transition-state theory on r2SCAN+rVV10 run on amorphous SiO2 containing one OH for every six silicon atoms (simulated as Si36O75H6), one H2O molecule, one amorphous cell, at its Si7O7 ring bottleneck, nearest atom 1.8 Å from the center in the gas-free matrix, minimum penetrant–matrix distance H–O 1.76 Å (remark: not checked against measurements; the glass is a bond-switching model; may hold only below about 10^1 Pa; a lower path may be missing; uncertain by an order of magnitude or more; a real film may be far more permeable) finished: log10 of that cell's dilute-gas permeability in mol/(m s Pa) at 25 °C = -26.1
HSE06 on r2SCAN+rVV10 geometries run on Sc-doped polar orthorhombic Hf0.5Zr0.5O2 (Pca2₁) with Sc on 6.25% of cation sites and charge-compensating vacancies on 1.56% of O sites, (001) film, -1% biaxial strain, one Hf15Zr15Sc2O63 SQS (remark: not checked against measurements) finished: calculated E_gap (counting any defect levels) = 5.0 eV
a collision-limit estimate on ωB97M-V//PBE0-D3(BJ) run on gas-phase reaction CH2Cl2 → CHCl2 + H (remark: not checked against measurements) finished: log₁₀ of the upper-bound high-pressure-limit rate coefficient in s⁻¹ at 200 °C = -27.2, log₁₀ of the upper-bound high-pressure-limit rate coefficient in s⁻¹ at 300 °C = -19.4, log₁₀ of the upper-bound high-pressure-limit rate coefficient in s⁻¹ at 400 °C = -14.0
HSE06 run on monoclinic ZrO2 (P21/c), W on Zr's site, net spin 0 μB at charge +2 and 1 μB at charge +1 (remark: the host also self-traps holes; such energies were too low in their lab check) finished: vertical emission energy for radiative capture of a hole by the defect in charge state +1 = 2.06 eV, vertical photoionisation energy for hole release from charge state +2 = 3.88 eV
scalar-relativistic r2SCAN run on isolated neutral K–Mo atom pair, interaction energy as a fraction of the bare internuclear repulsion, lowest state identified (remark: not checked against measurements) finished: interatomic screening function at 2 Å separation = 0.000533, interatomic screening function at 2.2 Å separation = 0.000303, interatomic screening function at 2.4 Å separation = 0.000152, interatomic screening function at 2.6 Å separation = 4.21e-05, interatomic screening function at 2.8 Å separation = -3.81e-05, interatomic screening function at 3 Å separation = -9.44e-05
PBEsol run on Hf0.5Zr0.5O2 (Pca2₁), mechanically free, single Hf16Zr16O64 SQS, monodomain, long axis as 1, polarization as 3, sign of P taken from the fluorite reference (remark: not checked against measurements) finished: elastic tensor component C11 = 382 GPa, elastic tensor component C22 = 388 GPa, elastic tensor component C33 = 377 GPa, elastic tensor component C23 = 129 GPa, elastic tensor component C13 = 116 GPa, elastic tensor component C12 = 151 GPa
r2SCAN run on InGaZnO4 (amorphous), Zn atom (neighbours O at 1.89, 1.93 and 1.99 Å; nearest metal Ga at 2.91 Å; 2.24 Å from the defect) at an O vacancy (charge +1; the missing O was bonded to 2 In, 1 Ga and 1 Zn; nearest metals In at 2.0 Å, Zn at 2.2 Å, Ga at 2.3 Å, In at 2.8 Å and Zn at 3.2 Å) (remark: not checked against measurements; a learned potential made the glass; it may ionize in a larger cell; the isotropic part lacks core polarization; this form is never the stable one in HSE06) finished: Fermi contact term a_iso for ⁶⁷Zn = 61.0 MHz, principal value of A(⁶⁷Zn) with the smallest magnitude = 55.2 MHz, ⁶⁷Zn hyperfine principal value (intermediate in magnitude) = 57.6 MHz, ⁶⁷Zn hyperfine coupling Azz (largest-magnitude principal value) = 70.1 MHz
r2SCAN (VASP) run on InP (F-43m), interstitial Na at the coherent twin boundary on (111), rotation-type twin boundary, +1 charge state, with respect to its preferred bulk site on the energetically favored side of the polar interface (remark: not checked against measurements; uncertain by about 0.005 eV from the potential step across the fault) finished: relative energy of the site adjacent to 3 P and 3 In atoms at a distance of 0.0 Å from the middle of the fault = -0.270 eV, relative defect energy ΔE at a site neighbouring 4 P, 3.0 Å from the fault mid-plane on the anion-face side = 0.005 eV, site energy at 3.0 Å from the fault center toward the cation face, next to 4 In and 6 P = 0.152 eV, E_site (3.9 Å from the fault midplane toward the cation face, neighbors: 4 P) = -0.002 eV, relative defect energy ΔE at a site with 4 indium and 6 phosphorus neighbours, 3.9 Å from the fault mid-plane on the anion-face side = 0.166 eV, site energy at 6.4 Å from the fault center toward the cation face, next to 4 In and 6 P = 0.160 eV
HSE06 run on near-interface V_N, Si3N4 on the polar faces of Al0.25Ga0.75N, a-Si3N4/Al0.25Ga0.75N(000-1) N-face, interface 2, 1.4 Å into the a-Si3N4, site bonded to 3 Si (remark: one site in one model; not converged with the cell's size; this method missed its lab check; includes rebonding) finished: ΔQ (+1/-1) = 11.4 amu^½ Å
ωB97M-V/SMD//B3LYP-D4 run on Si-N bond scission by aqueous H3PO4 in Si(NH2)(OH)2-N(SiH3)2 (a model cluster for Si3N4), 1 M etchant, 3 more waters treated explicitly, associative channel (remark: this method missed its lab check) finished: ΔE_elec of the product complex vs. separated reactants = -91.7 kJ/mol
r2SCAN+rVV10 run on amorphous phase of SiO2, reaction Si-O + H2S → Si-SH + H-O of one molecule with one Si-O bond, initial state with the molecule next to one representative site: d(Si–O) = 1.61 Å, ∠Si–O–Si = 158°, attacked Si neighbors 4 O, leaving O neighbors 2 Si (remark: a learned potential made the glass) finished: Bader atomic charge Q of the attacked silicon centre = 3.27 e, net atomic charge of the leaving O from Bader analysis = -1.64 e, QTAIM charge of the molecule's S atom = 0.07 e, transferred-H Bader charge = -0.01 e
transition-state theory on optB88-vdW//r2SCAN+rVV10 run on amorphous HfO2 with 6.7 OH/nm², reaction C11H19O2* + H* → Hthd at a full inhibitor layer of 2,2,6,6-tetramethyl-3,5-heptanedione (enol) (bound by Hthd + OH* → C11H19O2* + H2O; 1.7 per nm²), 1.19 nm² supercell (remark: r2SCAN+rVV10 missed its lab check on layers' densities and losses; one patch of a glass that a learned potential made) finished: forward Arrhenius activation energy at 250 °C = 1.15 eV, log10 of the forward rate coefficient in s⁻¹ at 250 °C = 1.9, log kb (base 10, backward reaction, s⁻¹) at 250 °C = 10.7, Ea,des of the gaseous product at 250 °C (Arrhenius) = 1.19 eV, log10(k_des/s⁻¹) of the gaseous product at 250 °C = 7.1
r2SCAN+rVV10 run on bare Cu(111) slab, reaction Ru(EtCp)(NC4H4) → Ru(EtCp)* + NC4H4* (Ru(EtCp)(NC4H4) = (ethylcyclopentadienyl)(pyrrolyl)ruthenium), 0.88 nm² supercell (remark: this method missed its lab check on barriers; a lower, reacted state exists; crowded by its periodic images) finished: activation energy Ea referenced to the adsorbed state = 1.33 eV
r2SCAN+rVV10 run on SF6 adsorption complex on Si0.5Ge0.5(100)-(2x1) at an chlorine coverage of one atom per dimer atom, coverage 0.82 × 10¹⁴ cm⁻², molecular state (remark: one random arrangement of the alloy) finished: q_ads (Bader, net) = -0.02 e, ΔE_vac on adsorption = -0.01 eV
r2SCAN molecular dynamics run on Si3N4, recoiling Si atom, structure: β-Si3N4, coordination: 4 N, cell: 182 atoms, temperature: 0 K, knock-on direction: approx. 3° off one of its bond axes heading away from that neighbor, angle from direction to a bonded neighbor: 68°, angle to c axis: 87°, impact parameter: 1.4 Å to N 4.8 Å ahead (remark: not checked against measurements) finished: total formation energy of the relaxed defects left by a recoil of 39.1 eV = 17.71 eV, total formation energy of the relaxed defects left by a recoil of 42.8 eV = 17.71 eV
r2SCAN run on flat, uncovered (111) face of NiAl in the CsCl structure, ending in a layer of Al atoms, primitive surface unit cell (remark: not checked against measurements) finished: fraction of electrons undergoing interband reflection = 0.09
r2SCAN ΔSCF on HSE06 geometries run on amorphous HfO2 on amorphous In2O3, Hf atom (bonded to 6 O at 1.94 to 2.49 Å; 3.0 Å from the defect's centre; 0.6 Å into the amorphous HfO2 from the interface) at an O vacancy with added 2 H (charge +4; 2.1 Å into the amorphous In2O3 from the interface) in a stack (remark: atoms' shifts narrowly missed their lab check; one small model of the interface; the passivant doesn't stay bonded at the defect; the frozen core made Hf's shifts 21% too large in test molecules) finished: XPS binding-energy shift of Hf 4f from the same atom's defect-free value = 0.97 eV
HISS run on V_O with 2 added F near the a-HfO2/a-SiO2 interface, z = 1.2 Å into amorphous HfO2, with z = 0 at interface 1 (remark: one site in one model; a nearby site is lower; a lower state of another sort isn't counted; a lower structure may be missing; includes a wider rearrangement of the stack; not checked against measurements) finished: energy released on binding 2 free F atoms, for EF = E_VBM of amorphous HfO2 = 3.46 eV, Eb relative to 2 free F atoms (positive if bound), EF at midgap of a-HfO2 = 9.81 eV
PBE0-D3(BJ)//ωB97X-D3(BJ) run on gas-phase dissociative ionization e⁻ + InH(OtBu) → In(OtBu) + H⁺ + 2 e⁻ (remark: not checked against measurements) finished: thermodynamic threshold (T = 0 K) = 14.53 eV
LDA run on Ge-doped layered hexagonal GaN with charge-compensating cation vacancies (Ge on 12.5%, vacancies on 4.17% of cation sites), layers held flat, unstressed, disorder represented by a single Ga40Ge6N48 quasirandom cell (remark: not checked against measurements) finished: unit-cell dimension a = 3.268 Å, unit-cell parameter c = 4.662 Å
PBEsol run on wurtzite AlN (P6_3mc), nickel diffusing interstitially, path: the lowest for long-range travel within one plane, charge +2 (remark: not checked against measurements) finished: activation energy for migration = 1.63 eV, volume of migration, defined as +∂Em/∂p = 5.8 Å^3
ωB97M-V/SMD//B3LYP-D4 run on Si–N bond cleavage by aqueous HF2⁻ in the silicon nitride cluster model Si(NHSiH3)(NH2)2-NHSiH3, 1 M etchant, 3 more waters treated explicitly, associative channel (remark: this method missed its lab check; probably overstates the barrier, as another protonated group would leave first; ωB97M-V's Si-N barriers are far below those from measured etch rates) finished: ΔG‡ component at 25 °C from the electronic energy in vacuum = 67.2 kJ/mol, implicit solvation contribution to the free energy barrier at 25 °C = 14.4 kJ/mol, contribution of the zero-point energy change to the free energy of activation at 25 °C = -16.2 kJ/mol, ΔH_therm contribution to ΔG‡(25 °C) = -0.7 kJ/mol, entropic contribution (−TΔS‡) to the Gibbs free energy of activation at 25 °C = 1.4 kJ/mol
ωB97X-D3(BJ) run on gaseous PH, name: phosphorus monohydride finished: Hirshfeld charge on P = 0.01 e, Hirshfeld charge on H = -0.01 e, Hirshfeld spin population on the P atom = 1.93, Hirshfeld spin population on the H atom = 0.07
LAK run on bcc Na, r2SCAN lattice parameters and atomic positions finished: specific Sharvin conductance, (001) plane = 0.525 ×10¹⁵ S/m², specific Sharvin conductance, (110) plane = 0.525 ×10¹⁵ S/m², specific Sharvin conductance, (111) plane = 0.526 ×10¹⁵ S/m²
r2SCAN+rVV10 run on free-standing h-BN monolayer with an Na adatom (remark: such values missed their lab check) finished: (+/0) charge transition level above the VBM = 2.30 eV, absolute (+1/0) transition level (vacuum level = 0) = -3.74 eV
r2SCAN+rVV10 run on hydroxylated α-Al2O3(0001), with 5.1 terminal OH and 5.1 bridging OH per nm², reaction O-H* + HfCl4 → O-HfCl3* + HCl (first ligand exchange), 1.37 nm² supercell finished: top of the slab's occupied states referenced to vacuum before the step = -7.48 eV, slab LUMO energy relative to vacuum before the reaction step = -1.76 eV, change in the slab's outward dipole per supercell on going from the initial surface to the saddle point = -0.20 e Å
transition-state theory with Eckart tunneling on ωB97M-V//ωB97X-D3(BJ) run on the gas-phase addition MoO2(acac)2 + H2 → MoH(O)(acac)2(OH), acac: acetylacetonate (remark: not checked against measurements; may be far slower at low pressure) finished: base-10 logarithm of the high-pressure-limit probability of reaction per collision at 100 °C = -33.2, base-10 logarithm of the high-pressure-limit probability of reaction per collision at 200 °C = -27.3, base-10 logarithm of the high-pressure-limit probability of reaction per collision at 300 °C = -23.3, base-10 logarithm of the high-pressure-limit probability of reaction per collision at 400 °C = -20.5
a collision-limit estimate on CCSD(T)//PBE0-D3(BJ) run on the gas-phase reaction HfCl2(NMe2)2 → HfCl2(NMe2) + NMe2 (remark: not checked against measurements) finished: log₁₀ of the upper-bound high-pressure-limit rate coefficient in s⁻¹ at 200 °C = -25.3, log₁₀ of the upper-bound high-pressure-limit rate coefficient in s⁻¹ at 300 °C = -17.5, log₁₀ of the upper-bound high-pressure-limit rate coefficient in s⁻¹ at 400 °C = -12.1
r2SCAN run on Ru self-adatom on hcp Ru(10-11), bulk-truncated surface, most stable termination (remark: not checked against measurements; uses lower magnetic states in which it wasn't relaxed) finished: ν0 along [010] from the Vineyard formula = 2.2 THz, size of the imaginary frequency along the reaction coordinate at the transition state, migration along [010] = 1.9 THz
RPBE//rev-vdW-DF2 run on atomic nitrogen adsorbed on RhAl(110) exposing both Al and Rh atoms (remark: the same calculation in rev-vdW-DF2 missed its lab check) finished: formation energy (reference species: NH3(g), H2(g)) = 1.40 eV
RPBE//rev-vdW-DF2 run on the reaction TiCpCl3* + AlI2* → TiCpCl2* + AlClI2* on Al-terminated γ-TiAl(110) (remark: may include the slab's own magnetism; the saddle is only one stage's, and another may be higher; DFT didn't follow the whole path; further bonds break past the saddle) finished: transition-state energy relative to the separately adsorbed reactants = 0.48 eV
harmonic transition-state theory on optB88-vdW//rev-vdW-DF2 run on the reaction CHCHCHCHC* → CHCHCHC* + CH* on Si-terminated C54-TiSi2(111) (remark: the same calculation in rev-vdW-DF2 missed its lab check on barriers; the surface itself rearranges) finished: log10 of the rate constant of the forward reaction in s⁻¹ at 200 °C = -0.6, log10 of the rate constant of the forward reaction in s⁻¹ at 300 °C = 1.7, log10 of the rate constant of the forward reaction in s⁻¹ at 400 °C = 3.3, base-10 logarithm of the per-site reverse rate constant in s⁻¹ at 300 °C and unit coverages = 4.0